* 3-layer stack of α-In2Se3-type Ga2Se3 (fourfold side up) in AcBbA BaCcB CbAaC stacking, registry given bottom first, anions in caps: rev-vdW-DF2 (remark: not checked against measurements; rough, as the gap is nearly or fully closed; sensitive to the choice of valence shells) perpendicular separation of neighbouring atomic planes across the gap between layers 1 and 2 from the bottom 3.196 Å, perpendicular separation of neighbouring atomic planes across the gap between layers 2 and 3 from the bottom 3.189 Å